| Crystal | Space group | Theory | Result |
|---|---|---|---|
| monoclinic ordered Sr0.5Ca0.5PbTe0.5Se1.5 | Pm, no. 6 | HSE06 hybrid DFT | average distance from Se to its 6 nearest neighbors 3.110 Å |
| triclinic Ga3Bi3Te4Se2 | P-1, no. 2 | r2SCAN meta-GGA | average distance from Se to its 6 nearest neighbors 3.025 Å |
| monoclinic K2SnHfTe3Se | Pm, no. 6 | r2SCAN meta-GGA | average distance from Se to its 6 nearest neighbors 3.177 Å; average distance from Te to its 6 nearest neighbors 3.260 Å |
| Sc3Se2S | Cmcm | r2SCAN meta-GGA | average distance from Se to its 6 nearest neighbors 2.740 Å |